DFT results

According to r2SCAN+rVV10, a free-standing (0001) film of 4 cation layers cut from wurtzite (P63mc) GaN (2×2 cell, with 3 × (F⁻ added on the positive face and H⁺ added on the negative face) per 35 Å² cell) (remark: not checked against measurements) has a Δd_1,2/d<sub>bulk</sub> (cation layers counted from the positive-polarization face) of -0.1 %, a Δd_2,3/d<sub>bulk</sub> (cation layers counted from the positive-polarization face) of 0.0 % and a Δd_3,4/d<sub>bulk</sub> (cation layers counted from the positive-polarization face) of 0.2 %. According to DD-PBE0 on HSE06 geometries, Co at the Hf position in monoclinic HfO<sub>2</sub> (charge +2, spin 3/2, about C1 symmetry, nucleus: O with 1 Co at 1.84 Å and 2 Hf at 2.11 to 2.15 Å, 1.84 Å from the atom with the most spin) (remark: a lower, rearranged state exists; the ground state is unsure) has an isotropic part of the ¹⁷O hyperfine tensor of -3.07 MHz, an anisotropic ¹⁷O hyperfine coupling constant b (A∥ = a + 2b) of 3.91 MHz, a ¹⁷O quadrupolar coupling constant C<sub>Q</sub> of -7.28 MHz and an atomic spin population (Voronoi partitioning) of 0.033 electrons. According to HSE06 hybrid DFT, oxygen vacancy with incorporated sulfur near the interface between amorphous SiO<sub>2</sub> and the amorphous InGaZnO<sub>4</sub> beneath it (1.3 Å into the amorphous InGaZnO4 from interface 1) (remark: one site in one model) has a net magnetic moment (spin only) in charge state +2 of 0.00 μ_B, a shortest bond length of the S atom, to O, charge state +2 of 1.716 angstrom and an IAO charge on the sulfur atom (q = +2) of 0.10 e. According to LAK on r2SCAN geometries, an O atom (bonded to 2 Ga and 1 Zn; 3.02 Å from the defect) at an O vacancy holding two H (charge 0; as two H on metals; the missing O was bonded to 1 In, 1 Ga and 2 Zn; nearest metals Zn at 2.0 Å, Zn at 2.0 Å, Ga at 2.5 Å, In at 2.8 Å and Zn at 3.1 Å) in amorphous In-Ga-Zn oxide (In:Ga:Zn = 2:1:2) (remark: such values missed their lab check; a learned potential made the glass; includes a lasting rearrangement of the glass) has a ¹⁷O quadrupolar coupling constant C_Q of 5.38 MHz. At the PBEsol ΔSCF on r2SCAN geometries level, a B interstitial defect in low quartz (SiO<sub>2</sub>) (charge +3, atom: Si with 4 O at 1.56 to 1.74 Å, 2.4 Å from the defect) (remark: such values missed their lab check; the frozen core may make Si's shifts 10 to 20% too large) shows a ΔBE(Si 2p) vs. defect-free bulk of 3.98 eV. At the HSE06 ΔSCF on r2SCAN geometries level, Na at the Ga position in cubic GaAs (charge -2, atom: Ga with 4 As at 2.39 to 2.48 Å, 4.0 Å from the defect) (remark: such values missed their lab check, which had only other elements; one k-point can split like atoms by about 0.3 eV) shows a ΔBE(Ga 2p) vs. defect-free bulk of -0.55 eV. At the ωB97M-V//r2SCAN+rVV10 level, AlCl₃ adsorbed on amorphous Si₃N₄ with 4.3 F and 4.3 NH per nm² (molecularly adsorbed at 0.86 per nm²) (remark: not checked against measurements; one small patch, and a learned potential made the glass; counts from the monomer, though the vapour can be largely dimers; the surface is metastable, as it has a lower form) shows an adsorption energy, defined as E(adsorbate/surface) − E(surface) − E(free adsorbate) of -1.77 eV. According to rev-vdW-DF2, the dissociation of adsorbed CF<sub>2</sub>C(O)CHC(CF<sub>3</sub>)O into adsorbed CF<sub>2</sub>C(O)CHC(CF<sub>2</sub>)O and F on Cu(111) (remark: not checked against measurements) has an energy of reaction with all species adsorbed separately of 0.28 eV. At the HSE06 hybrid DFT level, P at the O position in InGaZnO<sub>4</sub> [P2/m, No. 10] (with its cations ordered, on the O site with 3 In + 1 Zn neighbours at a mean 2.12 Å, net spin 0 μB at charge +7 and 1 μB at charge +6, in a metastable form at charge +6) (remark: it has rearranged away from the named sites; one charge is never the lowest (negative U); an unsure charge correction; such barriers missed their lab check, and real ones can be far lower) shows a classical hole-capture energy barrier from the crossing of the configuration-coordinate curves, initial charge +6 of 0.07 eV. According to CCSD(T)//ωB97X-D3(BJ), the gas-phase dissociation ScMe3 → ScMe2 + CH3 (remark: not checked against measurements) has a bond dissociation energy at 0 K of 3.03 eV. At the CCSD(T)//PBE0-D3(BJ) level, the gas-phase reaction InH3 → InH + H2 (remark: not checked against measurements) shows a molar enthalpy of reaction, Δ_rH_m, at 298 K of -0.3 kJ/mol. According to r2SCAN meta-GGA, a free-standing 2.97 nm thick (111) film of CoSi<sub>2</sub> [Fm-3m, No. 225] (29 atomic layers, both faces Si-terminated and cut 1.53 Å above the next Si layer) has a DOS at E<sub>F</sub> of 0.339 states/(eV atom). At the r2SCAN+rVV10 level, an unsupported (-101) nanosheet comprising 8 cationic layers of m-Hf<sub>0.5</sub>Zr<sub>0.5</sub>O<sub>2</sub> (P21/c) (Hf and Zr in alternate planes, at -1.5% biaxial strain, bare) (remark: the same calculation in HSE06 missed its lab check; the k-mesh can miss a band edge) shows an E<sub>vac</sub> − E<sub>VBM</sub>(bulk) averaged over both surfaces of 6.81 eV. At the RPBE//r2SCAN+rVV10 level, the ligand transfer F* + SiCl3(CH3) → Cl* + SiFCl2(CH3), which hands Cl to a top Zn atom (originally bonded to 4 F and 1 O) on fluorinated ZnO(10-10) in the wurtzite structure, 11.9×10¹⁴ F/cm² (1.34 nm² cell) (remark: r2SCAN+rVV10 missed its lab check on barriers; the surface is metastable, as it has a lower form) shows an intrinsic activation energy (relative to the adsorbed reactant) of 0.82 eV, a saddle-point energy relative to the separated reactants of 1.23 eV, a barrier for the reverse step, starting from the adsorbed products of 0.81 eV and an E<sub>a</sub>,overall (largest rise from any state to a later one, incl. desorption) of 1.23 eV. At the r2SCAN+rVV10 level, TiCl4 adsorbed on a full inhibitor layer of butanethiol (bound by BuSH → C4H9S* + ½ H2; 5.7 per nm²), less one molecule per cell, on clean Ru(0001) (1.57 nm² cell) (remark: not checked against measurements; it binds more strongly between the inhibitors; the adsorbed precursor is ionized, so this holds only at about one per cell) shows a molecular adsorption energy (negative if bound) of -1.08 eV. According to rev-vdW-DF2, EtOH adsorbed on bare NiSi(010), in the setting Pnma, whose b is the shortest axis (coverage 0.89 per nm², intact) (remark: the thin slab distorts; the surface is metastable, as it has a lower form) has a d<sub>min</sub>(O_ads-Si_surf) of 1.88 angstrom.